DFT results

crystal  symmetry  system  functional  remark  substitutional energy [eV]
ordered Sn0.2Ge0.8S0.2Te0.8  Cm  Bi_Te defect (site 4 of 4), 1/12 substitution  PET-OMAD-S (machine-learned potential)  doubtful: it includes the strain energy of another functional's geometry  0.78
Al4AgNi2Ru  P4/mmm  Li_Ag defect, 1/4 substitution  PET-OMAD-S (machine-learned potential)  -  -0.37